First-principles data

| Crystal | Case | Theory | Remark | Apparent activation barrier, referenced to the gas-phase reactant [eV] | Coverage-induced shift of the transition-state energy from its clean-surface value, both relative to the gas phase [eV] |
|---|---|---|---|---|---|
| MoOCl4(ads) → MoCl4(ads) + O(ads) on Mo(110) at a H precoverage of 5.3 nm⁻² | A = 1.12 nm² | optB88-vdW//rev-vdW-DF2 | the same calculation in rev-vdW-DF2 missed its lab check on clean surfaces' barriers; the saddle has no imaginary mode on a rigid slab; the top lies below the separated reactants or products | -5.79 | 0.07 |